Simulation summary

1. monoclinic HfO$_{2}$ in P2$_{1}$/c, point defect $\mathrm{Co_{Hf}}$, spin-polarized, total moment 4 μB at charge state -1 and 3 μB at charge state -2: DD-r2SCAN (remark: the host also self-traps holes; from an extrapolated curve; such barriers missed their lab check, and real ones can be far lower) classical hole capture barrier at charge -2 from the configuration coordinate diagram 0.71 eV
2. 4H-SiC, point defect $\mathrm{B_{C}}$, at a cubic (k) C lattice site, total spin moment 2 μB in the +1 charge state and 1 μB in the 0 charge state: DFT-HSE06 (remark: the carrier changes its orbital on the way; such barriers missed their lab check, and real ones can be far lower) classical hole capture barrier at charge 0 from the configuration coordinate diagram 0.04 eV, Marcus barrier for hole capture in charge state 0 0.04 eV
3. wurtzite GaN in P63mc, In on Ga's site next to a vacancy of N, net spin 0 μB at charge +1 and 1 μB at charge 0: HISS (remark: the carrier changes its orbital on the way; from an extrapolated curve; such barriers missed their lab check, and real ones can be far lower) classical electron capture barrier at charge +1 from the configuration coordinate diagram 0.02 eV
4. beta-Si$_{3}$N$_{4}$, point defect $\mathrm{Zr_{Si}}$, spin-polarized, total moment 1 μB at charge state -1 and 0 μB at charge state -2: HISS (remark: such barriers missed their lab check, and real ones can be far lower) classical electron capture barrier at charge -1 from the configuration coordinate diagram 0.05 eV, electron capture barrier from Marcus theory (initial charge state -1) 0.07 eV
5. diamond cubic Si in Fd-3m, $\mathrm{Li_{i}}$–$\mathrm{V_{Si}}$ center, spin-polarized, total moment 2 μB at charge state -1 and 1 μB at charge state -2: HISS (remark: the spin is unsure; such barriers missed their lab check, and real ones can be far lower) classical electron capture barrier at charge -1 from the configuration coordinate diagram 0.00 eV, electron capture barrier from Marcus theory (initial charge state -1) 0.00 eV, Marcus barrier for hole capture in charge state -2 1.34 eV
6. monoclinic Ga$_{2}$O$_{3}$, point defect $\mathrm{As_{O}}$, O site surrounded by 3 Ga atoms averaging 1.91 Å away, m$_{tot}$(q = +3) = 0 μB, m$_{tot}$(q = +2) = 1 μB, q = +3 not in its ground-state configuration: DFT-r2SCAN (remark: it has rearranged away from the named sites; one charge is never the lowest (negative U); the host also self-traps holes; such barriers missed their lab check, and real ones can be far lower) classical hole capture barrier at charge +2 from the configuration coordinate diagram 0.01 eV
7. α-quartz SiO2 in P3221, P on Si's site next to a vacancy of O, net spin 0 μB at charge +1 and 1 μB at charge 0, in a metastable form at charge 0: DFT-HSE06 (remark: such barriers missed their lab check, and real ones can be far lower) classical hole capture barrier at charge 0 from the configuration coordinate diagram 2.46 eV